optPBE-vdW gives PtZrGe [P6$_3$mc, #186] (remark: doubtful: it includes the strain energy of another functional's geometry) an E$_{form}$ of -0.92 eV/atom.
DFT (PBEsol) predicts that Cd$_2$SSe [P3m1, #156] has an E$_{form}$ of -0.59 eV/atom.
r2SCAN+D3(BJ) predicts that Cs4MgP2 [R-3m] (remark: doubtful: it includes the strain energy of another functional's geometry) has an E$_{form}$ of -0.46 eV/atom.
r2SCAN meta-GGA predicts that nordenskiöldine (CaB$_2$SnO$_6$) has an E$_{form}$ of -2.63 eV/atom.
r2SCAN meta-GGA predicts that Sn$_5$In$_3$Pt$_4$Rh$_2$ [Pm, #6] has an E$_{form}$ of -0.50 eV/atom.
DFT-LDA predicts that Ga$_3$AlCu$_4$Ag$_4$Ti$_4$ [P$\bar{4}$3m, #215] (remark: doubtful: it includes the strain energy of another functional's geometry) has an E$_{form}$ of -0.13 eV/atom.
N12 predicts that RhPdSe$_3$ [R$\bar{3}$, #148] (remark: doubtful: it includes the strain energy of another functional's geometry) has an E$_{form}$ of -0.27 eV/atom.
DFT (PBEsol) predicts that Fe$_4$TiZr$_3$H$_4$ [Fmm2, #42] has an E$_{form}$ of -0.33 eV/atom.
DFT (PBEsol) predicts that CuInLaTlCl$_6$ [R3, #146] has an E$_{form}$ of -1.34 eV/atom.
r2SCAN+SOC gives Ga$_4$ZrSc [Imm2, #44] (remark: doubtful: it includes the strain energy of another functional's geometry) an E$_{form}$ of -0.64 eV/atom.
MACE-MPA-0 (machine-learned potential) gives Ni$_3$Ge$_2$ [Pmma, #51] an E$_{form}$ of -0.29 eV/atom.
HSE06 hybrid DFT gives AlZn$_2$MgCa [I$\bar{4}$m2, #119] (remark: doubtful: it includes the strain energy of another functional's geometry) an E$_{form}$ of -0.19 eV/atom.
WC gives NbTa$_3$B$_4$ [Pm$\bar{3}$m, #221] (remark: doubtful: it includes the strain energy of another functional's geometry) an E$_{form}$ of -0.66 eV/atom.
PET-OMAD-S (machine-learned potential) gives AlZn$_2$CaSi [I$\bar{4}$m2, #119] an E$_{form}$ of -0.29 eV/atom.
SCAN predicts that Cd$_2$BeSeTe$_2$ [Imm2, #44] (remark: doubtful: it includes the strain energy of another functional's geometry) has an E$_{form}$ of -0.49 eV/atom.
AM05 gives Ni$_8$CoFe [P4/m, #83] (remark: doubtful: it includes the strain energy of another functional's geometry) an E$_{form}$ of -0.02 eV/atom.